{"formula": "amorphous multicomponent oxide with In, Ga and Zn cations in a mole ratio of 3:2:1", "case": "O atom (bonded to 3 In and 1 Ga; 2.91 Å from the defect) at an O vacancy (charge 0; the missing O was bonded to 3 In and 1 Ga; nearest metals Ga at 1.6 Å, In at 2.0 Å, In at 2.6 Å, In at 2.6 Å and In at 3.6 Å)", "xc": "LAK on r²SCAN geometries", "remark": "such values missed their lab check; a learned potential made the glass", "¹⁷O quadrupolar coupling constant C_Q [MHz]": 1.42}